1. Nb4Pd8TlInGa2 (Fmmm, #69): BEEF-vdW (remark: doubtful: it includes the strain energy of another functional's geometry) formation energy per atom -0.27 eV per atom
2. GaB5P6 (P3m1, #156): HSE06 formation energy per atom -0.32 eV per atom
3. Ca2Zn4Al3Sn (C222, #21): SG4 formation energy per atom -0.29 eV per atom
4. Ti4AlN3 MAX phase: PBEsol (remark: doubtful: it includes the strain energy of another functional's geometry) formation energy per atom -1.82 eV per atom
5. HfVS2Te2 (P2/m, #10), freestanding sheet, 1 monolayer: LDA (remark: doubtful: it includes the strain energy of another functional's geometry) formation energy per atom -0.80 eV per atom
6. AuBS2 (P21, #4): PET-OMat-S (machine-learned potential) formation energy per atom -0.12 eV per atom
7. Li2CdSiTe4 (I-42m, #121): rMS-RPBEl formation energy per atom -0.55 eV per atom
8. Ni3Cu5 (Cmmm, #65): WC (remark: doubtful: it includes the strain energy of another functional's geometry) formation energy per atom 0.04 eV per atom
9. Pd2Sn (P-62m, #189): MACE-MPA-0 (machine-learned potential) formation energy per atom -0.53 eV per atom
10. LaPd4Sn2 (P42/mnm): r2SCAN formation energy per atom -0.69 eV per atom
11. InSb5Te9 (Cm, #8): r2SCAN+D4 (remark: doubtful: it includes the strain energy of another functional's geometry) formation energy per atom -0.17 eV per atom
12. Al2ScCd (I4/mmm): r2SCAN-L formation energy per atom -0.31 eV per atom
13. YLuInSc3Pd6 (Imm2, #44): PBEsol formation energy per atom -0.84 eV per atom
14. Zr3HfTi2Ge2P (Amm2, #38): LAK (remark: doubtful: it includes the strain energy of another functional's geometry) formation energy per atom -0.90 eV per atom
15. MgSc2In (Pmmm, #47): vdW-DF-cx (remark: doubtful: it includes the strain energy of another functional's geometry) formation energy per atom -0.28 eV per atom
16. Co4Pt3Mn2 (C2/m, #12): PBEsol formation energy per atom -0.01 eV per atom
17. MgBePb2As4 (I-4): HSE06 formation energy per atom -0.15 eV per atom
18. Ca4AlGa3As4O4 (Cm): HSE06 formation energy per atom -1.77 eV per atom
19. V8Sn (I4/mmm, #139): PET-OMAD-S (machine-learned potential) formation energy per atom -0.03 eV per atom
20. YSc2N3 (P4/nmm, #129): vdW-DF-cx (remark: doubtful: it includes the strain energy of another functional's geometry) formation energy per atom -2.03 eV per atom
21. LaScAl2 (P4/mmm, #123): LDA (remark: doubtful: it includes the strain energy of another functional's geometry) formation energy per atom -0.40 eV per atom
22. Rb3Mn2Br7 (I4/mmm, #139): LDA (remark: not the ground state) formation energy per atom -1.57 eV per atom
23. Nb2Ru (P-3m1): vdW-DF2 (remark: doubtful: it includes the strain energy of another functional's geometry) formation energy per atom -0.18 eV per atom
24. Al4Se5S (Cm): PET-MAD-S 1.6 (machine-learned potential) formation energy per atom -1.05 eV per atom